TlCrF6 in No. 148, neutral chromium-on-thallium antisite defect (Cr_Tl), 32-atom cell
functional: r²SCAN
total spin moment ms of the cell: 15 μ_B
maximum site-projected spin moment: 2.864 μ_B

WMoSTe3 in No. 156, bromine-for-sulfur substitution (Br_S) (next to 3 Mo), 1 in 6
functional: r2SCAN+rVV10
remark: doubtful: the moment doesn't fit the electron count, so bands are partly filled on this k-mesh
total spin moment ms of the cell: 0.656 μ_B
maximum site-projected spin moment: 0.167 μ_B

TlInTiF6 in Cm, neutral F vacancy (site 3 of 4), 36-atom cell
functional: LDA+U
total spin moment ms of the cell: 1 μ_B
maximum site-projected spin moment: 0.886 μ_B

CaIn2PbCl6 in No. 146, neutral indium self-interstitial (In_i), 30-atom cell
functional: PBEsol
remark: doubtful: the moment doesn't fit the electron count, so bands are partly filled on this k-mesh
total spin moment ms of the cell: 0.556 μ_B
maximum site-projected spin moment: 0.078 μ_B

ZnN6 in C2, Ge substituting for N (site 6 of 8), 1 in 48
functional: PBEsol
total spin moment ms of the cell: 1 μ_B
maximum site-projected spin moment: 0.188 μ_B

orthorhombic strontium stannate in No. 62, iron-for-tin substitution (Fe_Sn), 1 in 8
functional: PBEsol
total spin moment ms of the cell: 4 μ_B
maximum site-projected spin moment: 3.048 μ_B

Mg2CuAlSe4 in No. 121, bismuth-for-magnesium substitution (Bi_Mg), 1 in 8
functional: r²SCAN
total spin moment ms of the cell: 1 μ_B
maximum site-projected spin moment: 0.307 μ_B

RuI3 in P-31m, neutral Ru vacancy, 24-atom cell
functional: HSE06+D3(BJ)
total spin moment ms of the cell: 8 μ_B
maximum site-projected spin moment: 1.057 μ_B

Li2TaNbO6 in No. 25, neutral oxygen vacancy (V_O) (next to 2 Li and 2 Nb), 40-atom cell
functional: r2SCAN50
remark: doubtful
total spin moment ms of the cell: 2 μ_B

Cs2MgPb in No. 63, neutral lead vacancy (V_Pb), 32-atom cell
functional: r²SCAN
remark: doubtful: the moment doesn't fit the electron count, so bands are partly filled on this k-mesh
total spin moment ms of the cell: 1.745 μ_B
maximum site-projected spin moment: 0.086 μ_B

3C-silicon carbide in No. 216, vanadium-for-silicon substitution, 1 in 27
functional: PBEsol
remark: doubtful: the moment doesn't fit the electron count, so bands are partly filled on this k-mesh
total spin moment ms of the cell: 0.626 μ_B
maximum site-projected spin moment: 0.553 μ_B

cadmium indate (CdIn2O4) in No. 141, silver-for-cadmium substitution (Ag_Cd), 1 in 4
functional: LDA
total spin moment ms of the cell: 0.999 μ_B
maximum site-projected spin moment: 0.353 μ_B